Simulation summary

[r2SCAN] GaRuCoCr in F-43m, cubic: absorption cross section per particle volume (C_abs/V) for a small sphere immersed in water, 400 to 700 nm = 8.8 μm²/μm³, absorption cross section per particle volume (C_abs/V) for a small sphere immersed in water, 700 to 1350 nm = 2.7 μm²/μm³
[r2SCAN shifted to the HSE06 gap] calcium metavanadate in Pmn21, orthorhombic: refractive index n (λ → ∞) = 2.05, ε∞ = 4.19, 589 nm refractive index = 2.11, long-wavelength birefringence = 0.199, birefringence value (Δn) at λ = 589 nm = 0.221, Abbe number = 22
[r2SCAN] GaIn3Ag in Cmce, orthorhombic: Ag 4d contribution to N(EF) in states per eV per Ag atom = 0.048, In 5s contribution to N(EF) in states per eV per In atom = 0.12, In 5p contribution to N(EF) in states per eV per In atom = 0.31, Ga 4s contribution to N(EF) in states per eV per Ga atom = 0.097, Ga 4p contribution to N(EF) in states per eV per Ga atom = 0.32
[r2SCAN] CsHg(NO3)Cl2 in P63/mmc: conduction-band effective mass parallel to the ab plane = 1.3 m₀, electron effective mass along the c axis = 1.0 m₀
[r2SCAN+rVV10] C5H4Br2CuN in P21/c, monoclinic: N 2p orbital occupancy per atom = 3.2, nitrogen 2p band centre (filled states only, valence band top at zero) = -5.85 eV, H 1s orbital occupancy per atom = 0.6, hydrogen 1s band centre (filled states only, valence band top at zero) = -7.26 eV, Cu 3d orbital occupancy per atom = 9.8, copper 3d band centre (filled states only, valence band top at zero) = -1.09 eV
[r2SCAN+rVV10] RhSe4 in P21/c, monoclinic: absorptive part of the interband relative permittivity at 3 eV = 15, absorptive part of the interband relative permittivity at 5 eV = 7.1
[r2SCAN] Co2Fe in Cmmm, orthorhombic: average QTAIM charge of Fe = 0.19 e, average QTAIM charge of Co = -0.10 e
[r2SCAN+U] Cu3ZnNi4O12 in Im-3: absorptive part of the interband relative permittivity at 0.5 eV = 22, absorptive part of the interband relative permittivity at 0.75 eV = 20, absorptive part of the interband relative permittivity at 1 eV = 18, absorptive part of the interband relative permittivity at 1.25 eV = 11, absorptive part of the interband relative permittivity at 1.5 eV = 11, absorptive part of the interband relative permittivity at 2 eV = 7.4
[r2SCAN] Al5Co2Hf4 in P2/m, monoclinic: nearest-neighbour Hf–Co distance = 2.56 Å, nearest-neighbour Co–Al distance = 2.59 Å, NN Al–Al separation = 2.68 Å
[r2SCAN+U] K2Fe2O(AsO4)2 in Pnma: average QTAIM charge of K = 0.89 e, average QTAIM charge of Fe = 1.97 e, average QTAIM charge of As = 2.80 e, average QTAIM charge of O = -1.26 e
[r2SCAN+U+rVV10] Tl2CuMnBr5 in Cmc21: mean atoms-in-molecules (AIM) basin volume for Tl = 29.9 Å^3, mean atoms-in-molecules (AIM) basin volume for Cu = 15.5 Å^3, mean atoms-in-molecules (AIM) basin volume for Mn = 12.6 Å^3, mean atoms-in-molecules (AIM) basin volume for Br = 33.5 Å^3
[r2SCAN+U] cobalt chromate in Pnma, orthorhombic: bulk modulus divided by modulus of rigidity = 1.61, vl = 4.14 km s⁻¹, transverse sound velocity = 2.42 km s⁻¹, average speed of sound = 2.68 km s⁻¹, characteristic Debye temperature Θ = 344 K, theoretical minimum κL = 0.93 W/mK
[r2SCAN] ZrNiRhZn in I-4m2: absorptive part of the interband relative permittivity at 0.5 eV = 21, absorptive part of the interband relative permittivity at 0.75 eV = 33, absorptive part of the interband relative permittivity at 1 eV = 34, absorptive part of the interband relative permittivity at 1.25 eV = 27, absorptive part of the interband relative permittivity at 1.5 eV = 26, absorptive part of the interband relative permittivity at 2 eV = 19
[r2SCAN] In2ZnCu in Amm2, orthorhombic: average QTAIM charge of Cu = -0.36 e, average QTAIM charge of Zn = -0.17 e, average QTAIM charge of In = 0.26 e
[r2SCAN] AuLi7N2 in Cmmm, orthorhombic: V/N = 12.7 Å³/atom
[r2SCAN] sodium tetrachloroberyllate in Pnma, orthorhombic: average QTAIM charge of Na = 0.89 e, average QTAIM charge of Be = 1.73 e, average QTAIM charge of Cl = -0.88 e